First-principles data

At the DFT-r2SCAN level, TiAg7 [Fm-3m] (remark: the magnetic order is undecided) shows a magnetic moment of 0.00 μB per atom.